With r²SCAN+rVV10, we obtain for the reaction HfCl4 → HfCl3* + Cl* (dissociative adsorption) on clean Si(100)-p(2×2) with buckled dimers (A = 1.18 nm² per surface cell) (remark: a more strongly bound state lies off this path) a zero-point correction to the adsorption energy before reaction of 0.02 eV.

With r2SCAN meta-GGA, we obtain for the Ta_Mo-H_i pair in cubic Mo in No. 229 (108-site cell, d_pair = 1.90 Å, 2 host neighbors in common, CN(H–Mo) = 3) a shortest H-Mo distance of 1.82 Å.